formula	space group	system	functional	result
wurtzite BeO	P63mc	F on O's site next to interstitial H, charge 0	DFT (r2SCAN)	Bader charge of Be (mean over 2 atoms 1.6 Å from the defect's centre) 1.70 e; Bader charge of Be (mean over 2 atoms 2.1 Å from the defect's centre) 1.73 e; Bader charge of Be (one atom 2.5 Å from the defect's centre) 1.73 e; Bader charge of O (mean over 4 atoms 2.6 Å from the defect's centre) -1.73 e; Bader charge of O (one atom 2.7 Å from the defect's centre) -1.72 e; Bader charge of Be (one atom 2.8 Å from the defect's centre) 1.73 e
Mo	Im-3m	Be substituting for Mo at the unstable stacking fault for 1/2[1-11] slip on (110)	DFT (r2SCAN)	Bader charge of Be (on the site nearest the fault plane) 0.70 e; distance from Be to its nearest atom (on the site nearest the fault plane) 2.609 Å; Bader charge of Be (far from the fault) 0.71 e; distance from Be to its nearest atom (far from the fault) 2.724 Å; relaxation volume (far from the fault) -4.8 Å³
Ru	P63/mmc	Be on Ru's site at the coherent twin boundary on (10-12)	DFT (r2SCAN)	Bader charge of Be (on the tighter site in the fault plane) 1.50 e; distance from Be to its nearest atom (on the tighter site in the fault plane) 2.484 Å; Bader charge of Be (far from the fault) 1.41 e; distance from Be to its nearest atom (far from the fault) 2.623 Å; relaxation volume (far from the fault) -2.9 Å³